Calculated properties

Q: What does r2SCAN give for V2CrRh5 in Amm2 (remark: not the ground state)?
A: The formation energy is -0.3 eV per atom.

Q: What does r2SCAN give for Zr3S in Cmcm?
A: The lattice constant a is 3.639 Å, the lattice constant b is 10.17 Å and the lattice constant c is 8.460 Å.

Task: estimate the OFR2 result for Mg3SnSTe2Se in Cm.
Answer: onset of strong absorption (10 per μm) 1.857 eV, reflectance at 589 nm 41.10 %, refractive index at 589 nm 4.125, extinction coefficient at 589 nm 1.321, refractive index at 193 nm 1.701 and extinction coefficient at 193 nm 2.283

Task: estimate the BEEF-vdW result for Hf4RhPd in Cmmm (remark: doubtful: it includes the strain energy of another functional's geometry).
Answer: formation energy -0.6 eV per atom

Q: What does HSE06 give for Rb3TaSe2Po2(110) in Fmm2 (17.0 Å thick film)?
A: The mean distance to the nearest neighbour is 2.862 Å, the distance between the film's outermost nuclei is 15.97 Å and the shortest distance between two atoms is 2.355 Å.

Q: What does revTPSS give for a 2D sheet of CuC2NH2Br in P-1 (2 layers thick)?
A: The electron affinity is 3.5 eV.

Task: estimate the PET-OMAD-S (machine-learned potential) result for a neutral Ru-on-Cu antisite in Ru2PtCuAl2 in Cmmm (24-atom cell, from the pure elements).
Answer: formation energy 0.4 eV

Task: estimate the PET-OMat-S (machine-learned potential) result for Te substituting for S (next to 6 Mg) in MgPbSSe in P-6m2 (1 in 8).
Answer: substitution energy 0.9 eV